Simulation summary

Task: estimate the r²SCAN result for magnesium silicide (space group Fm-3m).
Answer: ΔE (rutile) 224 meV atom⁻¹

Task: estimate the r²SCAN result for antifluorite Li2Te (space group Fm-3m).
Answer: ΔE (rutile) 118 meV atom⁻¹

Q: What does r²SCAN give for cubic SrF2 (space group Fm-3m)?
A: The ΔE (rutile) is 135 meV atom⁻¹.

Q: What does r²SCAN give for antifluorite potassium oxide?
A: The ΔE (rutile) is 73 meV atom⁻¹.

Q: What does r²SCAN give for Rh2As (space group Fm-3m)?
A: The ΔE (rutile) is 501 meV atom⁻¹.

Task: estimate the r²SCAN result for fluorite-type NbH2 (space group Fm-3m).
Answer: ΔE (rutile) 240 meV atom⁻¹